Simulation summary

Within HSE06 on r²SCAN geometries, a Ga atom (bonded to 4 O; 2.42 Å from the defect) at interstitial H (charge -1; as a hydroxyl; nearest metals Ga at 2.4 Å, Ga at 2.4 Å, Ga at 2.5 Å, Ga at 3.0 Å and Ga at 3.2 Å) in Ga2O3 (amorphous) (remark: such values missed their lab check; a learned potential made the glass; metals trap two of the electrons) is found to have a ⁷¹Ga C_Q of 19.6 MHz.

Within r2SCAN, a Ga atom (bonded to 4 O; 3.59 Å from the defect) at an O vacancy with one H 2.9 Å away (charge -1; as H on metal; the missing O was bonded to 1 In and 2 Ga; the metals nearest to the vacant site are Ga at 1.4 Å, Ga at 1.6 Å, In at 2.2 Å, Ga at 2.8 Å and Ga at 3.5 Å) in amorphous In-Ga-Zn oxide (In:Ga:Zn = 2:3:1) (remark: such values missed their lab check; a learned potential made the glass; metals trap two of the electrons, and in HSE06 such forms are almost never as stable as charge +1) is found to have a ⁷¹Ga C_Q of 20.4 MHz and a quadrupole asymmetry parameter η of 0.66.

Within r2SCAN, a Ga atom (bonded to 4 O; 3.62 Å from the defect) at interstitial H (charge -1; as a hydroxyl; nearest metals Ga at 2.5 Å, Ga at 2.6 Å, Ga at 2.8 Å, Ga at 3.0 Å and Ga at 3.2 Å) in a-In-Ga-O (cation ratio In:Ga = 1:5) (remark: such values missed their lab check; a learned potential made the glass; metals trap two of the electrons, and in HSE06 such forms are almost never as stable as charge +1; includes a lasting rearrangement of the glass) is found to have a ⁷¹Ga C_Q of -19.5 MHz and a quadrupole asymmetry parameter η of 0.53.

A Ga atom (bonded to 6 O; to 5 O without the defect; 3.86 Å from the defect) at an O vacancy holding one H (charge -1; as H on metal; the missing O was bonded to 1 In and 3 Ga; nearest metals Ga at 1.7 Å, Ga at 1.9 Å, Ga at 2.2 Å, In at 2.5 Å and Ga at 3.4 Å) in a-In-Ga-O (cation ratio In:Ga = 1:2) was studied in HSE06 on r²SCAN geometries (remark: such values missed their lab check; a learned potential made the glass; it may ionize in a larger cell; metals trap two of the electrons, and in HSE06 such forms are almost never as stable as charge +1), where its ⁷¹Ga C_Q equals 14.5 MHz.

A Ga atom (bonded to 5 O; 2.60 Å from the defect) at interstitial H (charge +1; as a hydroxyl; nearest metals Ga at 2.3 Å, Ga at 2.4 Å, Ga at 2.6 Å, Zn at 2.6 Å and Zn at 3.0 Å) in a-Ga-Zn-O (cation ratio Ga:Zn = 2:1) was studied in r2SCAN (remark: such values missed their lab check; a learned potential made the glass), where its ⁷¹Ga C_Q equals -23.9 MHz and its quadrupole asymmetry parameter η equals 0.37.

A Ga atom (with a share of the trapped electrons; neighbours O at 1.92, 1.95 and 2.04 Å; nearest metal Ga at 2.52 Å; 1.59 Å from the defect) at an O vacancy (charge 0; the missing O was bonded to 2 Ga and 1 Zn; nearest metals Ga at 1.2 Å, Ga at 1.6 Å, Zn at 2.5 Å, Ga at 3.1 Å and Ga at 3.3 Å) in amorphous Ga-Zn oxide (Ga:Zn = 5:1) was studied in r2SCAN (remark: such values missed their lab check; a learned potential made the glass), where its ⁷¹Ga C_Q equals -26.1 MHz and its quadrupole asymmetry parameter η equals 0.47.

Within r2SCAN, a Ga atom (bonded to 5 O; to 4 O without the defect; 3.58 Å from the defect) at interstitial H (charge -1; as H on metal; nearest metals Ga at 1.6 Å, In at 2.1 Å, Zn at 2.9 Å, Zn at 3.4 Å and Zn at 3.4 Å) in amorphous In-Ga-Zn oxide (In:Ga:Zn = 1:2:1) (remark: such values missed their lab check; a learned potential made the glass; usually not the lowest form at this charge; includes a lasting rearrangement of the glass; the sign means little, as η is near 1) is found to have a ⁷¹Ga C_Q of -16.0 MHz and a quadrupole asymmetry parameter η of 0.94.

Within HSE06 on r²SCAN geometries, a Ga atom (bonded to 4 O at 1.84 to 1.89 Å) (the higher in coupling of 2 such) in a-Ga-Zn-O (cation ratio Ga:Zn = 1:1) (defect-free, quenched sample 4) (remark: such values missed their lab check; a learned potential made the glass; the sign means little, as η is near 1) is found to have a ⁷¹Ga C_Q of 17.1 MHz.